Calculated properties

Compound  Case  Theory  Closest bonding distance of adsorbate O to surface Zr [Å]  Largest Δd(Mo-C) on adsorption [Å]
Mo(CO)6 adsorbed on hydroxylated monoclinic ZrO2(-111), with 4.5 bridging OH per nm²  coverage 0.75 per nm², intact  r²SCAN+rVV10  2.61  -0.030